Calculated properties

* ScAl3(100) (Pm-3m)/TiC(100) (Fm-3m) stack: r2SCAN+rVV10 ideal work of separation 2.46 J/m^2, shortest distance across the interface 2.00 Å, work function of ScAl3 minus that of TiC -0.0993 eV
* ZrMo2(111) (Fd-3m)/Cu(111) (Fm-3m) stack, fit 2: r2SCAN+rVV10 ideal work of separation 4.01 J/m^2, shortest distance across the interface 2.53 Å, work function of ZrMo2 minus that of Cu -0.147 eV
* BaZrO3(110) (Pm-3m)/Cu2CdSiTe4(001) (I-42m) stack, fit 2: r2SCAN+rVV10 ideal work of separation 0.650 J/m^2, shortest distance across the interface 1.94 Å, interfacial dipole energy -0.749 eV
* TaRu(101) (P4/mmm)/WP2(010) (Cmc21) stack: r2SCAN+rVV10 ideal work of separation 2.96 J/m^2, shortest distance across the interface 2.28 Å, work function of TaRu minus that of WP2 -0.325 eV
* Mg3Sb2(0001) (P-3m1)/YI3(0001) (R-3) stack: r2SCAN+rVV10 ideal work of separation 0.344 J/m^2, shortest distance across the interface 3.02 Å, interfacial dipole energy -0.659 eV
* MnGa(001) (P4/mmm)/Bi2Al4O9(001) (Pbam) stack, fit 2: r2SCAN+rVV10 (remark: this method failed a lab check: work of separation) ideal work of separation 1.71 J/m^2
* RuS2(100) (Pa-3)/LiF(100) (Fm-3m) stack: r2SCAN+rVV10 ideal work of separation 0.320 J/m^2, shortest distance across the interface 2.79 Å, interfacial dipole energy 0.146 eV
* Mg(0001) (P63/mmc)/RbTbSe2(0001) (R-3m) stack: r2SCAN+rVV10 (remark: this method failed a lab check: work of separation) ideal work of separation 0.203 J/m^2
* Nb3B4(001) (Immm)/Bi2Te3(0001) (R-3m) stack: r2SCAN+rVV10 (remark: this method failed a lab check: work of separation) ideal work of separation 2.32 J/m^2
* I-42d AgGaS2(101) on F-43m CdS(100): r2SCAN+rVV10 ideal work of separation 0.651 J/m^2, shortest distance across the interface 2.39 Å, interfacial dipole energy 0.234 eV
* As(0001) (R-3m)/Cu(100) (Fm-3m) stack, fit 3: r2SCAN+rVV10 ideal work of separation 1.39 J/m^2, shortest distance across the interface 2.33 Å, work function of As minus that of Cu -0.266 eV
* Pm-3m CoAl(110) on Fm-3m ThN(111), fit 3: r2SCAN+rVV10 ideal work of separation 3.48 J/m^2, shortest distance across the interface 2.67 Å, work function of CoAl minus that of ThN 1.26 eV
* Ag2BaGeS4(001) (I-42m)/BaTe(100) (Fm-3m) stack: r2SCAN+rVV10 ideal work of separation 0.575 J/m^2, shortest distance across the interface 3.07 Å, interfacial dipole energy 1.05 eV
* La2Zr2O7(110) (Fd-3m)/TbNiSb(110) (F-43m) stack: r2SCAN+rVV10 ideal work of separation 0.937 J/m^2, shortest distance across the interface 1.99 Å, interfacial dipole energy -1.04 eV
* TiSi2(001) (Fddd)/Sr2PdO3(001) (Immm) stack: r2SCAN+rVV10 (remark: this method failed a lab check: work of separation) ideal work of separation 1.59 J/m^2
* Ag2SeO4(011) (Fddd)/BaSnO3(110) (Pm-3m) stack: r2SCAN+rVV10 ideal work of separation 1.44 J/m^2, shortest distance across the interface 2.28 Å, interfacial dipole energy -0.316 eV
* Pt(100) (Fm-3m)/CsPbCl3(100) (Pm-3m) stack: r2SCAN+rVV10 (remark: this method failed a lab check: work of separation) ideal work of separation 0.889 J/m^2
* Fe2O3(01-12) (R-3c)/HfO2(110) (Fm-3m) stack: r2SCAN+rVV10 ideal work of separation 1.94 J/m^2, shortest distance across the interface 1.89 Å, interfacial dipole energy 0.883 eV
* Fm-3m CaS(100) on P63/mmc Na3P(10-11): r2SCAN+rVV10 ideal work of separation 0.534 J/m^2, shortest distance across the interface 2.67 Å, interfacial dipole energy 0.905 eV
* CuAl2(110) (I4/mcm)/MoO2(100) (P42/mnm) stack: r2SCAN+rVV10 ideal work of separation 2.32 J/m^2, shortest distance across the interface 1.79 Å, work function of CuAl2 minus that of MoO2 -1.77 eV
* Fm-3m Pt(100) on Pnma IrSi(011): r2SCAN+rVV10 ideal work of separation 4.23 J/m^2, shortest distance across the interface 2.24 Å, work function of Pt minus that of IrSi 0.936 eV
* CdSe(110) (F-43m)/Rb2S3(100) (Cmc21) stack: r2SCAN+rVV10 ideal work of separation 0.582 J/m^2, shortest distance across the interface 2.57 Å, interfacial dipole energy 0.565 eV
* W2B(101) (I4/mcm)/Si3N4(10-10) (P63/m) stack: r2SCAN+rVV10 (remark: this method failed a lab check: work of separation) ideal work of separation 3.32 J/m^2
* LuPO4(100) (I41/amd)/TiO2(110) (P42/mnm) stack: r2SCAN+rVV10 ideal work of separation 0.440 J/m^2, shortest distance across the interface 2.24 Å, interfacial dipole energy -0.310 eV
* Ge2ON2(010) (Cmc21)/PbSe(100) (Fm-3m) stack: r2SCAN+rVV10 ideal work of separation 0.888 J/m^2, shortest distance across the interface 2.28 Å, interfacial dipole energy 1.39 eV
* Gd2BiO2(001) (I4/mmm)/YIr2(100) (Fd-3m) stack: r2SCAN+rVV10 ideal work of separation 3.08 J/m^2, shortest distance across the interface 3.00 Å, work function of Gd2BiO2 minus that of YIr2 -0.573 eV
* CuBS2(101) (I-42d)/SrO(100) (Fm-3m) stack: r2SCAN+rVV10 ideal work of separation 0.923 J/m^2, shortest distance across the interface 1.90 Å, interfacial dipole energy 2.03 eV
* HoMg(111) (Pm-3m)/Cu(111) (Fm-3m) stack, fit 2: r2SCAN+rVV10 ideal work of separation 2.58 J/m^2, shortest distance across the interface 2.49 Å, work function of HoMg minus that of Cu -2.15 eV
* F-43m CdS(110) on P42/nmc HfO2(100): r2SCAN+rVV10 ideal work of separation 0.669 J/m^2, shortest distance across the interface 2.23 Å, interfacial dipole energy 1.13 eV
* Pm-3m BaNbO3(100) on Fm-3m Cu(100): r2SCAN+rVV10 ideal work of separation 1.59 J/m^2, shortest distance across the interface 2.24 Å, work function of BaNbO3 minus that of Cu -2.38 eV
* CaSnO3(100) (Pnma)/La2Zr2O7(110) (Fd-3m) stack: r2SCAN+rVV10 ideal work of separation 1.20 J/m^2, shortest distance across the interface 2.11 Å, interfacial dipole energy 0.910 eV
* CaCN2(01-12) (R-3m)/CaSe(100) (Fm-3m) stack: r2SCAN+rVV10 ideal work of separation 0.450 J/m^2, shortest distance across the interface 2.48 Å, interfacial dipole energy -0.798 eV